DFT results

1. rutile tin dioxide, (001)-plane biaxial strain: -3%: RPBE strain energy 19.92 meV/atom, average in-plane stress (tensile positive) -8.326 GPa
2. 4H-SiC [P63mc], +3.6% biaxial strain in the (0001) plane: Tersoff (force field) strain energy 45.99 meV/atom, average in-plane stress (tensile positive) 18.46 GPa
3. Al2 Cl1 Ga2 La3 [No. 8], +0.8% uniaxial strain parallel to [010]: MACE-MPA-0 (machine-learned potential) strain energy 0.400 meV/atom, uniaxial stress σ (positive in tension) 0.644 GPa
4. Se1 Te1 W1 [No. 164], (0001)-plane biaxial strain: -1%: SevenNet-0+D3(BJ) (machine-learned potential) strain energy 2.239 meV/atom, average in-plane stress (tensile positive) -1.606 GPa